Calculated properties

Formula	Symmetry	System	Functional	Static permittivity, as AMSET was given it	Polar phonon's effective energy [meV]
AlSb	F-43m	-	phonons at Γ and the response to a field (r²SCAN+rVV10)	11.4	42
La₂GeCl₂	P-3m1	temperature: 900, bands: hse06, carriers: electrons, doping: 19	phonons at Γ and the response to a field (r²SCAN+rVV10)	24.1	25
Na2SO3	P-3	-	phonons at Γ and the response to a field (r²SCAN)	6.3	43
MgZnSeS	P3m1	-	phonons at Γ and the response to a field (r²SCAN+rVV10)	7.7	40
AgCuZnSiSe₄	I-4	-	phonons at Γ and the response to a field (r²SCAN)	10.6	27
CuGa₃As₂Te₂	P-4m2	-	phonons at Γ and the response to a field (r²SCAN)	14.5	29
Cu₂MgBr₄	I-42m	-	phonons at Γ and the response to a field (r²SCAN)	5.6	22
MgCd₂O₃	P-3m1	temperature: 300, bands: hse06, carriers: holes, doping: 19	phonons at Γ and the response to a field (r²SCAN)	15.6	63
CaMgZnAs2	P3m1	temperature: 900, bands: hse06, carriers: electrons, doping: 19	phonons at Γ and the response to a field (r²SCAN+rVV10)	16.0	31
In2Te2Se	Cc	temperature: 600, bands: hse06, carriers: electrons, doping: 19	phonons at Γ and the response to a field (r²SCAN+rVV10)	12.4	15
Ba₂Bi₂O₅	P2₁/c	-	phonons at Γ and the response to a field (r²SCAN)	36.7	40
Si₂TeSe₂	Cc	-	phonons at Γ and the response to a field (r²SCAN+rVV10)	8.2	30
B₂AsP	I-42d	-	phonons at Γ and the response to a field (r²SCAN+rVV10)	9.2	84
Ba₂CuScO₄	P4/mmm	-	phonons at Γ and the response to a field (r²SCAN+U+rVV10)	17.2	50
CaCd₂Se₃	Imm2	-	phonons at Γ and the response to a field (r²SCAN+rVV10)	8.3	26
ordered GaSb₀.₁₂₅As₀.₈₇₅	F-43m	-	phonons at Γ and the response to a field (r²SCAN)	14.4	34
ilmenite-type CuVO3	R-3	-	phonons at Γ and the response to a field (r²SCAN)	36.5	53
Cu₂SiS₃	Cmc2₁	-	phonons at Γ and the response to a field (r²SCAN+rVV10)	9.5	51
InAl₂P₃	Cc	-	phonons at Γ and the response to a field (r²SCAN)	10.5	49
ordered Mg₀.₇₅Zn₀.₂₅O	Pm-3m	-	phonons at Γ and the response to a field (r²SCAN+rVV10)	12.0	81
ZnInAsTe	R3m	-	phonons at Γ and the response to a field (r²SCAN+rVV10)	12.9	25
La₃AgSnS₇	P6₃	-	phonons at Γ and the response to a field (r²SCAN+rVV10)	15.8	31
rubidium chromate	Pnma	-	phonons at Γ and the response to a field (r²SCAN)	6.6	24
ordered ZnTe₀.₅Se₀.₅	P-4m2	-	phonons at Γ and the response to a field (r²SCAN+rVV10)	10.0	28